Ag$_{2}$HgS$_{2}$Se$_{2}$Si in Fmm2 by r²SCAN+D3(BJ) (remark: doubtful) => mean clamped-ion dielectric constant 7.844, orientationally averaged refractive index in the long-wavelength limit 2.801
C$_{32}$H$_{30}$O$_{8}$S$_{2}$ in P-1, at 1.5 GPa by PET-OMAD-S+D3(BJ) (machine-learned potential) => lowest zone-center optical phonon frequency (negative if imaginary) 45.68 1/cm